When Ga$_4$Al$_2$AsSb$_5$ (space group C2, No. 5) is calculated with GGA-PBEsol (remark: without LO-TO splitting), the highest Γ-point phonon frequency is 330 cm^-1.

We ran PET-MAD-S 1.6 (machine-learned potential) on As substituting for P (site 2 of 4) in InAl5P4Sb2 (space group P1) (1 in 12) and found that its ΔE$_{sub}$ is 0.10 eV.

We ran MS-PBEl on La$_2$FeZnO$_6$ (space group R$\bar{3}$, No. 148) and found that its mean density of states in a window of roughly ±0.4 eV centred on E$_F$ is 0.063 states/eV per atom, its spin polarisation in the vicinity of the Fermi level is -99.10 % and its largest on-site spin moment is 1.783 μB.

We ran HSE12 on Sc3CoCu2 (space group Cmmm) and found that its mean density of states in a window of roughly ±0.4 eV centred on E$_F$ is 0.489 states/eV per atom, its spin polarisation in the vicinity of the Fermi level is -1.99 % and its largest on-site spin moment is 1.599 μB.

We ran GGA-PBEsol on the $\mathrm{Mo_{Pb}}$ defect (3-fold site) in Pb$_3$O$_4$ (space group P4$_2$/mbc, No. 135) (1 in 12) (remark: doubtful: two programs disagree under PBEsol) and found that its ΔE$_{sub}$ is -2.97 eV.

When the $\mathrm{Pb_{In}}$ defect in InAl$_7$As$_8$ (space group Pmm2, No. 25) (1 in 4) is calculated with r²SCAN (remark: doubtful), the ΔE$_{sub}$ is 1.74 eV.

When Al$_3$BN$_2$P$_2$ (space group P3m1, No. 156) is calculated with PET-MAD-S 1.6 (machine-learned potential), the bulk modulus is 141 GPa.

We ran HSE06 on La3Co3Ni3As5P (space group Cmme) (close pair) (remark: doubtful: it includes the strain energy of another functional's geometry) and found that its defect pairing energy (negative when pairing is favourable) is -0.073 eV.